Calculated properties

When the gas-phase dissociation TiCpH3 → TiCpH2 + H is calculated with r2SCAN-D4//ωB97X-D3(BJ) (remark: not checked against measurements), the bond dissociation energy at 0 K is 2.48 eV.
When the gas-phase dissociation GeMe2I2 → GeMe2I + I is calculated with ωB97M-V//ωB97X-D3(BJ) (remark: not checked against measurements), the bond dissociation energy at 0 K is 2.82 eV.
When the gas-phase dissociation RuO2I → RuOI + O is calculated with B2GP-PLYP-D3(BJ)//ωB97X-D3(BJ) (remark: not checked against measurements; a ground state's spin is unsure), the bond dissociation energy at 0 K is 5.52 eV.
When HfH₂ → HfH + H (gas phase) is calculated with r2SCAN-D4//ωB97X-D3(BJ) (remark: not checked against measurements), the bond dissociation energy at 0 K is 2.98 eV.